At the HSE06 level, Hf$_{3}$TiO$_{8}$ (space group Cmmm) (keeping the Hf$_{3}$ZrO$_{8}$ lattice) shows a theoretical E$_{g}$^dir of 3.146 eV. According to PBEsol, KScPb$_{2}$O$_{6}$ (space group Amm2) (4 GPa) has a volume per atom of 14.6 Å³/atom. According to PBE, RuAl$_{2}$ (space group I4/mmm) (+2% strain applied along the [100] axis) has a strain energy per atom of 3.767 meV atom⁻¹ and a uniaxial normal stress (compression negative) of 4.321 GPa. At the mBJ level, La$_{2}$Y$_{2}$Lu$_{2}$O$_{9}$ (space group P3m1) (remark: doubtful) shows a hole effective mass (harmonic mean over directions) of 6.872 m_e.